Computed values

TiN(100) (clean surface), reaction GaCl3 → GaCl2* + Cl* at a full inhibitor layer of butanethiol (bound by BuSH → C4H9S* + ½ H2; 5.6 per nm²), at a gas pressure of 10 Pa, in a 1.78 nm² simulation cell
functional: transition-state theory on optB88-vdW//r2SCAN+rVV10
remark: not checked against measurements; from a constrained structure, not a true saddle; the inhibitors move aside, over an unknown barrier; the reference layer relaxed to a lower form; the top may be a constrained point on the way into the layer; with estimated vibrations
log10 of the rate constant of the reaction from the adsorbed state in s⁻¹ (250 °C): -2.6

(NH2 + H)/Si(100)-(2×1) (1 NH2 and 1 H per dimer, all NH2 on the same side of the row), MoO2Cl2 adsorbed on a full inhibitor layer of butanethiol (bound by BuSH + NH2* → C4H9S* + NH3; 3.4 per nm²), lateral cell area: 1.18 nm²
functional: rev-vdW-DF2//r2SCAN+rVV10
remark: not checked against measurements
molecular adsorption energy (negative if bound): -0.34 eV

methyl-terminated amorphous SiO2 with residual OH (2.8 Si-CH3 and 1.4 OH per nm²), a model of SiOCH, reaction O-H* + Ru(EtCp)(dmpd) → O-Ru(EtCp)* + Hdmpd (Ru(EtCp)(dmpd) = (2,4-dimethylpentadienyl)(ethylcyclopentadienyl)ruthenium) at a full inhibitor layer of acetic acid (bound by AcOH + OH* → C2H3O2* + H2O; 0.7 per nm²), lateral cell area: 1.45 nm²
functional: rev-vdW-DF2//r2SCAN+rVV10
remark: not checked against measurements; one patch of a glass that a learned potential made; the slab may have a lower form; the top may be a constrained point on the way into the layer
shift of the transition-state energy by the inhibitor (inhibited less uninhibited surface, each at its best site): 0.47 eV

W(110), with half a layer of O in threefold hollows (2×1), reaction Ru(EtCp)2 → C14H17Ru* + H* (by C-H scission, on the surface's metal atoms; Ru(EtCp)2 = bis(ethylcyclopentadienyl)ruthenium), 1.13 nm² cell
functional: rev-vdW-DF2//r2SCAN+rVV10
remark: not checked against measurements
reaction energy (from the separated reactants to the adsorbed products): -1.13 eV

HfO2(-111) (monoclinic, hydroxylated, terminal OH 2.3/nm², bridging OH 2.3/nm²), reaction Ru(tmm)(CO)3 → RuC7H6O3* (in which the surface's O-H bond parts; Ru(tmm)(CO)3 = tricarbonyl(trimethylenemethane)ruthenium), lateral cell area: 1.31 nm²
functional: r2SCAN+rVV10
length of the new C-O bond in the product: 1.33 Å

amorphous Si3N4 with 4.3×10¹⁴ cm⁻² NH2 and 4.3×10¹⁴ cm⁻² NH, reaction N-H* + Si(NCO)4 → N-Si(NCO)3* + HNCO, lateral cell area: 1.16 nm²
functional: ωB97M-V//r2SCAN+rVV10
remark: r2SCAN+rVV10 missed its lab check on barriers; its edge-sharing tetrahedra may be unusually reactive; one patch of a glass that a learned potential made; the slab has a lower form
activation barrier (from the adsorbed state): 0.43 eV
transition-state energy (relative to the separated reactants): -0.64 eV

bare (111) face of copper, (tert-butylimido)tris(dimethylamido)tantalum adsorbed, lateral cell area: 1.48 nm²
functional: transition-state theory on rev-vdW-DF2//r2SCAN+rVV10
remark: this method missed its lab check on desorption
Arrhenius activation energy of molecular desorption (250 °C): 1.32 eV
log10 of the rate constant of molecular desorption in s⁻¹ (150 °C): 6.9
log10 of the rate constant of molecular desorption in s⁻¹ (250 °C): 10.0
log10 of the rate constant of molecular desorption in s⁻¹ (350 °C): 12.0

bare (0001) face of ruthenium, reaction [C4H11O3Si]* + HfCl4 → Cl* + [C4H11O3Si]HfCl3* at a full inhibitor layer of butyltrihydroxysilane (bound by Si(nBu)(OH)3 → SiC4H11O3* + ½ H2; 5.1 per nm²), less one molecule per cell,, lateral cell area: 1.57 nm²
functional: r2SCAN+rVV10
remark: the reference layer relaxed to a lower form
reacting Hf-O distance at the transition state: 2.76 Å
reacting Hf-Cl distance at the transition state: 2.69 Å
reacting Cl-Ru distance at the transition state: 3.54 Å

amorphous Al2O3 with 7.2 OH per nm², reaction O-H* + MoCl5 → O-MoCl4* + HCl at a full inhibitor layer of trimethoxy(phenyl)silane (bound by SiPh(OMe)3 + H* → SiC8H11O2* + CH4O; 1.8 per nm²), 1.11 nm² cell
functional: r2SCAN+rVV10
remark: not checked against measurements; one patch of a glass that a learned potential made; the slab has a lower form
transition-state energy (relative to the separated reactants): 0.22 eV
activation barrier (from the adsorbed state): 1.24 eV
shift of the transition-state energy by the inhibitor (inhibited less uninhibited surface, each at its best site): 1.54 eV
reaction energy (from the separated reactants to the adsorbed products): -0.26 eV
reaction energy (from the separated reactants to the separated products): -0.26 eV

OH-covered wurtzite CoO(0001) (5.7 bridging OH/nm²) as a model for the native oxide on Co, reaction MoO2Cl2 → MoO2Cl* + Cl* at a full inhibitor layer of butylphosphonic acid (bound by BuPO3H2 → PC4H10O3* + H*; 2.8 per nm²), at a gas pressure of 10 Pa, in a 1.40 nm² simulation cell
functional: transition-state theory on r2SCAN+rVV10
remark: not checked against measurements; with estimated vibrations
log10 of the prefactor of the reaction from the adsorbed state in s⁻¹ (400 °C): 14.5
log10 of the rate constant of the reaction from the adsorbed state in s⁻¹ (400 °C): 5.0

bare Mo(110), reaction [C4H9S]* + AlCl3 → Cl* + [C4H9S]AlCl2* at a full inhibitor layer of butanethiol (bound by BuSH → C4H9S* + ½ H2; 5.9 per nm²), less one molecule per cell,, 1.54 nm² cell, gas at 10 Pa
functional: transition-state theory on optB88-vdW//r2SCAN+rVV10
remark: not checked against measurements; from a constrained structure, not a true saddle; other bonds change too; the rate leaves out the wait in a deeper state, so may be far too fast; the separated products may be too high; the top may be a constrained point on the way into the layer; with estimated vibrations
log10 of the net rate per site in s⁻¹, ignoring competing reactions (150 °C): 0.0
log10 of the net rate per site in s⁻¹, ignoring competing reactions (250 °C): 0.0
log10 of the net rate per site in s⁻¹, ignoring competing reactions (350 °C): 0.0

amorphous Ta2O5 with 4.7×10¹⁴ OH/cm², reaction MoCl5 → MoCl4* + Cl* at a full inhibitor layer of trimethoxy(propyl)silane (bound by Si(nPr)(OMe)3 + H* → SiC5H13O2* + CH4O; 1.6 per nm²), less one molecule per cell,, at a gas pressure of 10 Pa, in a 1.27 nm² simulation cell
functional: transition-state theory on rev-vdW-DF2//r2SCAN+rVV10
remark: not checked against measurements; from a constrained structure, not a true saddle; in the adsorbed product the ligand only bridges to the surface; no saddle was found; one patch of a glass that a learned potential made; the product can fall back, so it assumes a further step that takes 1 s; the slab has a lower form; with estimated vibrations
log10 of the net rate per site in s⁻¹, ignoring competing reactions (250 °C): -2.8
log10 of the net rate per site in s⁻¹, ignoring competing reactions (400 °C): -5.2
log10 of the net rate per site in s⁻¹, ignoring competing reactions (550 °C): -6.7

bare (010) surface plane of NiSi (Pnma indexing, shortest cell edge along b), tetrakis(dimethylamido)hafnium adsorbed on a full inhibitor layer of butanethiol (bound by BuSH → C4H9S* + H*; 4.4 per nm²), at a gas pressure of 10 Pa, in a 1.13 nm² simulation cell
functional: transition-state theory on optB88-vdW//r2SCAN+rVV10
remark: not checked against measurements; crowded by its periodic images; the slab has a lower form; with estimated vibrations
log10 of the equilibrium fractional coverage by the intact molecule, ignoring reactions (250 °C): -6.1

hydroxylated rutile SnO2(110) surface, terminal OH density 4.7 nm⁻² and bridging OH density 4.7 nm⁻², HfCl4 adsorbed, lateral cell area: 1.29 nm²
functional: transition-state theory on rev-vdW-DF2//r2SCAN+rVV10
remark: not checked against measurements; sensitive to the slab's thickness
Arrhenius activation energy of molecular desorption (250 °C): 1.33 eV
log10 of the rate constant of molecular desorption in s⁻¹ (150 °C): 0.9
log10 of the rate constant of molecular desorption in s⁻¹ (250 °C): 3.9
log10 of the rate constant of molecular desorption in s⁻¹ (350 °C): 6.0
log10 of the rate constant of molecular desorption in s⁻¹ (450 °C): 7.4

amorphous MoO3 with 4.1 OH/nm² (model of the native oxide on Mo), H2O adsorbed on a full inhibitor layer of butylphosphonic acid (bound by BuPO3H2 + OH* → PC4H10O3* + H2O; 3.4 per nm²), lateral cell area: 1.46 nm²
functional: transition-state theory on optB88-vdW//r2SCAN+rVV10
remark: r2SCAN+rVV10 missed its lab check on layers' densities and losses; one patch of a glass that a learned potential made
Arrhenius activation energy of molecular desorption (250 °C): 0.37 eV
log10 of the rate constant of molecular desorption in s⁻¹ (150 °C): 11.1
log10 of the rate constant of molecular desorption in s⁻¹ (250 °C): 11.9
log10 of the rate constant of molecular desorption in s⁻¹ (350 °C): 12.5
log10 of the rate constant of molecular desorption in s⁻¹ (450 °C): 12.8

amorphous WO3 with 4.1 OH/nm² (model of the native oxide on W), (2,4-dimethylpentadienyl)(ethylcyclopentadienyl)ruthenium adsorbed, at a gas pressure of 10 Pa, in a 1.46 nm² simulation cell
functional: transition-state theory on optB88-vdW//r2SCAN+rVV10
remark: not checked against measurements; one patch of a glass that a learned potential made
log10 of the equilibrium fractional coverage by the intact molecule, ignoring reactions (250 °C): -3.9

bare cubic TaN(100), distorted, reaction MoCl5 → MoCl4* + Cl* at a full inhibitor layer of butylphosphonic acid (bound by BuPO3H2 → PC4H10O3* + ½ H2; 5.2 per nm²), lateral cell area: 1.54 nm²
functional: rev-vdW-DF2//r2SCAN+rVV10
remark: not checked against measurements; a structure isn't fully relaxed; from a constrained structure, not a true saddle; the ideal slab's distortion is peculiar to this cell
transition-state energy (relative to the separated reactants): 4.25 eV
shift of the transition-state energy by the inhibitor (inhibited less uninhibited surface, each at its best site): 10.84 eV